DFT results

cubic BaTiO3 in Pm-3m, -4.5% biaxial strain in the (001) plane, other dimensions held / PBE / energy relative to the unstrained cell 76.09 meV/atom / mean in-plane stress, positive in tension -22.99 GPa